Calculated properties

compound	space group	system	method	remark	result
N* on clean β-Si3N4(10-10)	-	coverage 0.76 per nm²	ωB97M-V//r2SCAN+rVV10	not checked against measurements; a bond of the surface opens	Ead (negative values indicate attraction to the surface) -3.26 eV; adsorption energy using one-half the total energy of free N2 as the zero 1.75 eV
amorphous HfO2 with 6.7 OH per nm²	-	Cl atom (bonded to W, and to Hf of the surface) of intact adsorbed WCl6, coverage 0.84 per nm²	HSE06 ΔSCF on r2SCAN+rVV10 geometries	not checked against measurements; one small patch, and a learned potential made the glass; at best metastable, as a reacted form is lower; a bond of the surface opens	Cl 2p3/2 binding energy minus that of Cl bonded to W in gaseous WCl6 -3.24 eV
SiH3Cl adsorbed on Si-terminated IrSi(011) (axes b < a < c) precovered with 4.4 PF3 per nm²	-	1.57 nm² cell	RPBE//rev-vdW-DF2	the same calculation in rev-vdW-DF2 missed its lab check on clean surfaces; an adsorbed state may be short-lived	ΔΔE_ads vs. clean surface (positive = weaker binding) 0.04 eV
Ge-I	-	N substitutional neighboring a Bi substitutional, at the measured lattice, charge 0, atom: Bi with 3 Ge at 2.69 to 2.70 Å and 1 N at 3.00 Å, part of the defect	DFT-r2SCAN	-	Bi Bader charge q (ground state) 0.18 e
W(110) surface, no adsorbates or surface termination groups	-	reaction ZnEt* → Zn* + Et* (further dissociation; following ZnEt2 → ZnEt* + Et*; the grafted Zn is bonded to three W of the surface), 1.13 nm² cell	transition-state theory on RPBE//r2SCAN+rVV10	not checked against measurements; the saddle may be that of another motion	common logarithm of the reaction rate constant over the barrier (s⁻¹) at T = 100 °C 2.7; common logarithm of the reaction rate constant over the barrier (s⁻¹) at T = 200 °C 4.6; common logarithm of the reaction rate constant over the barrier (s⁻¹) at T = 300 °C 5.9; common logarithm of the reaction rate constant over the barrier (s⁻¹) at T = 400 °C 6.8
a bilayer of HfSSe (Se-Hf-S from the bottom) on HfSe2 in AbC AcB stacking	-	sites lettered from the bottom, anions in capitals, strained to a common lattice	rev-vdW-DF2	not checked against measurements	absolute VBM position (referenced to the vacuum above) -5.474 eV; EC − E_vac,top -5.156 eV
4H-SiC	-	C vacancy defect neighboring Sc on the Si site, 4H polytype, charge -1, on the C site with 4 Si at 1.88 to 1.90 Å and the Si site with 4 C at 1.88 to 1.89 Å, atom: Sc with 4 C at 2.15 to 2.90 Å and 1 Si at 2.70 Å, part of the defect	HSE06 ΔSCF on r2SCAN geometries	such values missed their lab check, which had only other elements; the ground state's spin is unsure	Sc 2p BE shift referenced to the scandium-on-silicon defect with charge -1 0.00 eV
dangling bond on an As atom bonded to three Ga, near the HfO2–GaAs(110) interface	-	1.2 Å into the GaAs from interface 2, the lower (110) face of GaAs against HfO2, total charge 0, reaction: As• + HCl → As-Cl + H	LC-ωPBE	one path at one site in one model; not checked against measurements	reaction energy at infinite separation of reactants and products 2.22 eV
periclase (MgO)	-	Ti on the Mg site neighboring F on the O site, charge +1, spin 1, about C4v symmetry, nucleus: O with 6 Mg at 2.08 to 2.15 Å, 3.62 Å from the atom with the most spin, mean of 4 alike	PBEsol on HSE06 geometries	-	¹⁷O Fermi contact term -0.33 MHz; anisotropic ¹⁷O hyperfine coupling constant b (A∥ = a + 2b) -0.26 MHz; electric quadrupole interaction constant eQV_zz/h of O-17 0.34 MHz; local spin population from Voronoi analysis 0.002 electrons
non-crystalline Ga-Zn oxide of metal composition Ga:Zn = 5:1	-	O atom (bonded to 3 Ga; 3.00 Å from the defect) at an O vacancy with one H 4.0 Å away (charge +1; as H on metal; the missing O was bonded to 3 Ga; the metals nearest to the vacant site are Ga at 1.7 Å, Ga at 2.1 Å, Ga at 2.4 Å, Ga at 3.0 Å and Ga at 3.4 Å)	HSE06 on r2SCAN geometries	such values missed their lab check; a learned potential made the glass; includes a lasting rearrangement of the glass	oxygen-17 quadrupolar coupling C_Q 4.63 MHz
silicon vacancy near the interface between SiO2 and Si0.5Ge0.5(001) strained to the Si lattice	-	0.6 Å into the amorphous SiO2 from interface 1, at a site bonded to 1 Ge + 2 O + 1 Si	DFT-HSE06	one site in one model; shallow levels aren't counted; its rebonding leaves an atom further out short of a bond	most stable defect charge state with the Fermi energy at the valence-band maximum of Si0.5Ge0.5 0.00 e; stable defect charge state at EF = EC of Si0.5Ge0.5 -2 e
pre-reaction complex of the gas-phase ligand exchange Rh(CH2CHCH2)3 + Zn(C2H5)2 → Rh(CH2CHCH2)2(C2H5) + Zn(CH2CHCH2)(C2H5)	-	singlet	r2SCAN-D4//ωB97X-D3(BJ)	not checked against measurements	relative enthalpy ΔH at 298 K (isolated reactants taken as zero) -14.7 kJ/mol
InGaZnO4 (space group R3m) with 6.25% Ta substitution on the Zn sublattice (7.7×10²⁰ cm⁻³)	-	crystal with Ga and Zn in separate layers, periodic array of neutral dopants, at the undoped r2SCAN lattice, site symmetry m, no spin-orbit coupling	TASK on r2SCAN geometries	not checked against measurements	Fermi level position above the conduction band edge of the undoped host in the rigid-band approximation (RBA) at the same electron count 1.644 eV; rigid-band density of states at the Fermi level of the undoped host at the same electron concentration 2.7e+21 per eV per cm³
hydroxylated anatase TiO2(001), with 4.7 terminal OH per nm²	-	O atom (in ClMoO2; bonded to Mo, and to Ti of the surface) of the adsorbed product of the step O-H* + MoO2Cl2 → O-MoO2Cl* + HCl, coverage 0.78 per nm²	PBEsol ΔSCF on r2SCAN+rVV10 geometries	not checked against measurements; the real surface's full reconstruction is left out; the product may have lower forms	O 1s binding energy minus that of O bonded to Mo in gaseous MoO2Cl2 -2.01 eV
the gas-phase ion-pair formation e⁻ + Cr(C2Me2)(CO)4 → Cr(C2Me2)(CO)3⁻ + CO⁺ + e⁻	-	C2Me2: 2-butyne	PBE0-D3(BJ)//ωB97X-D3(BJ)	not checked against measurements	minimum energy thermochemically required for the reaction at 0 K 13.99 eV
amorphous In-Ga oxide (In:Ga = 3:1)	-	O atom (bonded to 3 In and 1 Ga; 3.08 Å from the defect) at an O vacancy holding two H (charge 0; as two H on metals; the missing O was bonded to 3 In and 1 Ga; nearest metals Ga at 2.1 Å, In at 2.2 Å, In at 2.2 Å, In at 2.3 Å and In at 3.6 Å)	DFT-r2SCAN	not checked against measurements; a learned potential made the glass; with the core hole its sign may differ	O 1s XPS binding energy shift (initial-state approximation) referenced to the mean of all O sites in the defect-free film 0.29 eV; initial-state O 1s core-level shift (CLS) from the same atom's binding energy in the pristine structure -0.08 eV
freestanding (011)-oriented ZrO2 thin film 8 cation layers thick, cut from the ferroelectric orthorhombic Pca2_1 phase	-	polar axis c, with 1 × (O replaced by NH) on each face per 38 Å² cell	r2SCAN+rVV10	not checked against measurements; it may have no barrier to the lower form; only metastable	d_avg(NH–cation) for 3-fold coordination at the positive polar surface 2.30 Å; mean q_Bader of NH bound to 3 cations (P+ surface) -1.24 e; mean d(M–O_2c) at the P⁺ surface 2.01 Å; average Bader charge of 2-fold coordinated O on the positive polar surface -1.29 e; mean d(M–O_3c) at the P⁺ surface 2.13 Å; average Bader charge of 3-fold coordinated O on the positive polar surface -1.31 e
reaction of ReF6 with Si2H6 to form Re(SiH3)F5 and SiH3F in the gas phase	-	-	r2SCAN-D4 on a saddle from the learned potential OrbMol-v2	not checked against measurements; DFT didn't confirm this saddle; strong spin-orbit coupling is left out	electronic energy of the doublet transition state relative to the separated reactants 118.4 kJ/mol
diamond cubic Si	Fd-3m	N at an interstitial site neighboring a Sn substitutional, net spin 1 μB at charge 0 and 0 μB at charge -1, in a metastable form at charge 0	DD-r2SCAN + one-dimensional multiphonon theory with HSE06 coupling	such values missed their lab check badly, and real capture can be far faster	electron-capture cross section of the 0 charge state at 300 K, direct multiphonon process 3.5e-14 cm²
α-cristobalite SiO2(101) with 4.9 Q3 silanols (single Si-OH) per nm²	-	reaction O-TaCl4* + AlHMe2 → O-TaHCl3* + AlMe2Cl (ligand swap with a co-reactant; following O-H* + TaCl5 → O-TaCl4* + HCl; the grafted Ta is bonded to one O and one OH of the surface), 1.63 nm² cell	r2SCAN+rVV10	that state lies past the path's highest saddle	change in zero-point energy on adsorption, before reaction 0.10 eV
CdTe (F-43m) with I on 6.25% of the Te sites (9.0×10²⁰ cm⁻³)	-	periodic array of neutral dopants, at the undoped r2SCAN+rVV10 lattice, no spin-orbit coupling	HSE06 on r2SCAN geometries	this method missed its lab check; the sampled k-points may miss some valleys	optical bandgap increase of the undoped host with as many excess electrons in a homogeneous neutralizing background 1.288 eV; electron optical mass in the jellium-doped pure host at equal carrier density 0.354 mₑ; unscreened plasma energy Ep of the undoped host with an equal conduction-electron density on a uniform positive background 1.88 eV
clean strained Si(001)-(2×1), ε∥ = +3.0%	-	neutral Bi atom on Si's site, 2.51 nm² cell	RPBE//r2SCAN+rVV10	r2SCAN+rVV10 missed its lab check; a bare dimer is flat rather than buckled in some state; on this stretched face a flat dimer may be lower; the reference has a trapped carrier, so it depends on that one's depth	segregation energy from layer 9 to layer 2, negative if favorable -0.66 eV; E_seg, 9th → 3rd layer, between dimer rows (negative if favorable) -0.52 eV; ΔE_seg (L9 → L4, trough site between dimer rows), <0 favourable -0.45 eV; E_seg, 9th → 6th layer (negative if favorable) -0.13 eV
zircon (ZrSiO4)	-	H at an interstitial site neighboring F on the O site, charge -1, spin 1/2, about C1 symmetry, nucleus: O with 1 Si at 1.61 Å and 2 Zr at 2.19 Å, 2.19 Å from the atom with the most spin, the lower in isotropic coupling's size of 2 such	PBEsol on HSE06 geometries	the sign means little, as η is near 1	electric quadrupole interaction constant eQV_zz/h of O-17 -2.53 MHz
zinc-blende Si0.5Ge0.5	-	Tc on the Si site, an ordered alloy, charge 0, spin 1/2, about D2d symmetry, nucleus: Si with 4 Ge at 2.40 Å, 7.85 Å from the atom with the most spin, mean of 8 alike	PBEsol on HSE06 geometries	another electronic state than HSE06's; not a gapped ground state in this method; the isotropic part lacks core polarization	²⁹Si Fermi contact term 0.47 MHz; ²⁹Si dipolar hyperfine coupling T (A∥ = a_iso + 2T) 0.12 MHz